Computed values

formula & space group & case & method & remark & result \\
\hline
ZrNbAg$_6$ & Amm2 & - & PET-MAD-S 1.6 (machine-learned potential) & - & lowest optical phonon frequency at Γ (imaginary shown as negative) -36.16 1/cm \\
Sr$_4$CuAuAs$_2$ & P4/mmm & - & MACE-MPA-0 (machine-learned potential) & - & lowest optical phonon frequency at Γ (imaginary shown as negative) 51.68 1/cm \\
NbPtNi$_2$Al$_4$ & R3m & - & SevenNet-0 (machine-learned potential) & - & lowest optical phonon frequency at Γ (imaginary shown as negative) 77.63 1/cm \\
Pb$_2$SeTe & P4/mmm & - & PET-OMat-S (machine-learned potential) & - & lowest optical phonon frequency at Γ (imaginary shown as negative) -47.14 1/cm \\
TaCu$_3$Al & Cmcm & - & MACE-MPA-0 (machine-learned potential) & doubtful: it relaxed to a cell whose proportions differ from the given one's by over 8% & lowest optical phonon frequency at Γ (imaginary shown as negative) 80.39 1/cm \\
Sc5PBi4 & Immm & - & PET-OMat-S (machine-learned potential) & - & lowest optical phonon frequency at Γ (imaginary shown as negative) 35.33 1/cm \\
ScHfAl4 & F-43m & - & DFT (PBEsol) & - & lowest optical phonon frequency at Γ (imaginary shown as negative) 145.4 1/cm; reflectance R at λ = 589 nm 64.40 %; refractive index at 589 nm 3.850; k at 589 nm 4.442; refractive index at 193 nm 0.875; k at 193 nm 2.949 \\
Ca2ZrO4 & I4/mmm & - & PET-OMat-S (machine-learned potential) & - & lowest optical phonon frequency at Γ (imaginary shown as negative) -131.1 1/cm \\
ScAsS$_4$ & I-4 & - & DFT (PBEsol) & - & lowest optical phonon frequency at Γ (imaginary shown as negative) 90.31 1/cm \\
KBe$_2$BO$_3$Cl$_2$ & R32 & - & SevenNet-l3i5 (machine-learned potential) & - & lowest optical phonon frequency at Γ (imaginary shown as negative) 73.09 1/cm \\
TaPt$_2$Ni & I-4m2 & - & EAM (force field) & - & lowest optical phonon frequency at Γ (imaginary shown as negative) 97.32 1/cm \\
Pd$_2$Ge$_3$ & P6$_3$/mmc & - & PET-OMAD-S (machine-learned potential) & - & lowest optical phonon frequency at Γ (imaginary shown as negative) 42.00 1/cm \\
Ti$_4$CoAu & P4/mmm & - & EAM (force field) & doubtful: it relaxed to a cell whose proportions differ from the given one's by over 8% & lowest optical phonon frequency at Γ (imaginary shown as negative) 63.97 1/cm \\
Cs$_2$O & - & freestanding sheet & WC & - & lowest optical phonon frequency at Γ (imaginary shown as negative) 51.43 1/cm \\
CdCoSe$_2$ & P-4m2 & - & DFT-LDA & not the ground state & lowest optical phonon frequency at Γ (imaginary shown as negative) 49.08 1/cm \\
Ti$_2$ZrCo$_3$ & P4/mmm & - & r2SCAN meta-GGA & - & lowest optical phonon frequency at Γ (imaginary shown as negative) 90.14 1/cm \\